{"compound": "trigonal ScInAl₂N₄", "space_group": "P3m1, no. 156", "system": "(112̄0) face, 8.3 Å film", "method": "r2SCAN meta-GGA", "VBM depth below vacuum [eV]": 4.88}
{"compound": "tetragonal W₄GeSi₇", "space_group": "P4mm, no. 99", "method": "SOGGA", "density of electronic states g(E) within roughly 0.4 eV on either side of the Fermi level [states/eV per atom]": 0.145}
{"compound": "hexagonal Hf₃Ti₂Ge₃", "space_group": "P6₃/mcm, no. 193", "system": "Sn_Ge defect, 1 in 12", "method": "SevenNet-0 (machine-learned potential)", "substitution energy E_sub [eV]": 0.97}
{"compound": "cubic CaSnF₆", "space_group": "Fm3̄m, no. 225", "system": "Ga_Sn defect, 1 in 4", "method": "BEEF-vdW", "calculated max. energy gap near EF [eV]": 5.420, "calculated energy of the lowest unoccupied state relative to the highest occupied state [eV]": 0.000}
{"compound": "trigonal CsAgSnCl₆", "space_group": "P312, no. 149", "system": "Xeᵢ× defect, 27-atom cell", "method": "revM11", "calculated max. energy gap near EF [eV]": 8.876, "calculated energy of the lowest unoccupied state relative to the highest occupied state [eV]": 8.876}
{"compound": "monoclinic Ca₂NiWO₆", "space_group": "P2₁/c, no. 14", "system": "Pt_Ni defect, 1 in 4", "method": "r²SCAN+rVV10", "calculated energy of the lowest unoccupied state relative to the highest occupied state [eV]": 0.387}
{"compound": "hexagonal RhNiP", "space_group": "P6̄2m, no. 189", "system": "(101̄0) face, 15.3 Å film", "method": "HSE06 hybrid DFT", "remark": "doubtful: it includes the strain energy of another functional's geometry", "surface energy per unit area [J m-2]": 1.76}
{"compound": "MgPt2Ga", "space_group": "P63/mmc", "system": "(11-20) surface, 10.6 Å film", "method": "HSE06 hybrid DFT", "calculated electronic band gap [eV]": 0.00}
{"compound": "monoclinic K₄ThO₄", "space_group": "C2/m, no. 12", "system": "Oᵢ× defect, 27-atom cell, from the pure elements", "method": "DFT-LDA", "remark": "doubtful: it includes the strain energy of another functional's geometry", "formation enthalpy [eV]": 0.00}
{"compound": "trigonal Hf₂Ni₁₂Si₇", "space_group": "P3̄, no. 147", "system": "Ge_Si defect (6-fold site), 1 in 14", "method": "PET-MAD-S 1.6 (machine-learned potential)", "substitution energy E_sub [eV]": 0.44}
{"compound": "Sr2LuNbO6", "space_group": "P21/c", "method": "DFT (PBEsol)", "volume per atom [Å3/atom]": 13.6}
{"compound": "trigonal MgScCu₂Ga₂", "space_group": "P3̄m1, no. 164", "system": "Mg_Cu× defect, 36-atom cell, from the pure elements", "method": "r2SCAN meta-GGA", "formation enthalpy [eV]": 0.60}
{"compound": "monoclinic CsVP₂S₇", "space_group": "C2, no. 5", "system": "Va_S× defect (site 4 of 4), 33-atom cell, from the pure elements", "method": "r2SCAN meta-GGA", "formation enthalpy [eV]": 1.36}
{"compound": "orthorhombic TiTaIr₂Co₄", "space_group": "Pmm2, no. 25", "method": "r2SCAN meta-GGA", "density of electronic states g(E) within roughly 0.4 eV on either side of the Fermi level [states/eV per atom]": 0.854}
{"compound": "hexagonal pentaniobium trisilicide (Nb₅Si₃)", "space_group": "P6₃/mcm, no. 193", "system": "Na_Nb defect (8-fold site), 1 in 20", "method": "DFT (PBEsol)", "substitution energy E_sub [eV]": 3.17}
{"compound": "rhombohedral Ba₄N₂HBr", "space_group": "R3̄m, no. 166", "system": "(112̄0) face, 4.0 Å film", "method": "HSE06 hybrid DFT", "surface energy per unit area [J m-2]": 0.23}
{"compound": "tetragonal CaZnW₂O₈", "space_group": "I4̄, no. 82", "method": "HSE06 hybrid DFT", "calculated electronic band gap [eV]": 4.27}
{"compound": "Pt₂SSe₃", "system": "Vac_Se× defect (site 1 of 6) in a sheet, 36-atom cell", "method": "HSE06 hybrid DFT", "calculated max. energy gap near EF [eV]": 0.928, "calculated energy of the lowest unoccupied state relative to the highest occupied state [eV]": 0.928}
{"compound": "monoclinic MnNi₄Si₄Ge₂", "space_group": "C2, no. 5", "method": "r²SCAN+rVV10", "density of electronic states g(E) within roughly 0.4 eV on either side of the Fermi level [states/eV per atom]": 0.350, "spin polarization near the Fermi level [%]": -10.55, "largest single-site spin moment (m_max) [μB]": 4.087}
{"compound": "monoclinic Pt₄Ni₃Ga", "space_group": "C2/m, no. 12", "system": "Vac_Ni× defect (next to 4 Ni and 8 Pt), 32-atom cell", "method": "DFT (PBEsol)", "density of electronic states g(E) within roughly 0.4 eV on either side of the Fermi level [states/eV per atom]": 1.143, "spin polarization near the Fermi level [%]": -28.75, "net spin magnetization integrated over the cell [μB]": 8.852, "largest single-site spin moment (m_max) [μB]": 0.716}
{"compound": "monoclinic LaAgSeTe", "space_group": "P2₁/c, no. 14", "system": "Se_Te× defect, 32-atom cell, from the pure elements", "method": "r²SCAN-L", "remark": "doubtful: it includes the strain energy of another functional's geometry", "formation enthalpy [eV]": -0.33}
{"compound": "tetragonal Hf₃Ge₂", "space_group": "P4/mbm, no. 127", "system": "Ni_Hf defect (4-fold site), 1 in 18", "method": "AM05", "density of electronic states g(E) within roughly 0.4 eV on either side of the Fermi level [states/eV per atom]": 0.661}
{"compound": "triclinic ScSb₃Se₄Te₂", "space_group": "P1, no. 1", "system": "Vac_Sb× defect (site 2 of 3), 30-atom cell, from the pure elements", "method": "OFR2", "remark": "doubtful: it includes the strain energy of another functional's geometry", "formation enthalpy [eV]": 2.25}
{"compound": "Cd₄ZnS₅", "system": "film, in (010) orientation,, about 10 Å thick ({110} on the underlying cubic axes), with O for the outermost S", "method": "HSEsol", "E_vac − E_CBM [eV]": 4.12}
{"compound": "SnAu2F8", "system": "Hg substituting for Au in a sheet, 1 in 6", "method": "r2SCAN meta-GGA", "E_vac − E_CBM [eV]": 7.82}
{"compound": "orthorhombic SrGaBi", "space_group": "Pnma, no. 62", "system": "Vac_Bi× defect, 24-atom cell, from the pure elements", "method": "r²SCAN+SOC", "remark": "doubtful: it includes the strain energy of another functional's geometry", "formation enthalpy [eV]": 1.74}
{"compound": "rhombohedral Sc₃Pt₄In", "space_group": "R3̄m, no. 166", "system": "(101̄0) face, 6.6 Å film", "method": "HSE12s", "remark": "doubtful: it includes the strain energy of another functional's geometry", "surface energy per unit area [J m-2]": 1.44}
{"compound": "hexagonal Hf₃Pd₃Bi₂Sb", "space_group": "P6̄, no. 174", "method": "N12", "volume per atom [Å3/atom]": 19.9}
{"compound": "CuIn", "space_group": "I4/m", "system": "(100) surface, 14.1 Å film", "method": "r²SCAN+SOC", "remark": "doubtful: it includes the strain energy of another functional's geometry", "surface energy per unit area [J m-2]": 0.89}
{"compound": "Ag5Al", "system": "(10-10) film, about 9 Å thick ({11-20} on the underlying hexagonal axes)", "method": "DFT (PBEsol)", "remark": "doubtful", "density of electronic states g(E) within roughly 0.2 eV on either side of the Fermi level [states/eV per atom]": 0.379}
{"compound": "InGa3P3Sb", "space_group": "Pmm2", "system": "Ge substituting for Sb, 1 in 4", "method": "PET-MAD-S 1.6 (machine-learned potential)", "substitution energy E_sub [eV]": 0.11}
{"compound": "rhombohedral NbMo₆", "space_group": "R3̄m, no. 166", "system": "(0001) face, 12.7 Å film", "method": "r2SCAN meta-GGA", "average nearest-neighbor distance ⟨dNN⟩ [angstrom]": 2.648, "geometric slab thickness excluding atomic radii [angstrom]": 11.44, "minimum atomic pair distance r_min [angstrom]": 2.511}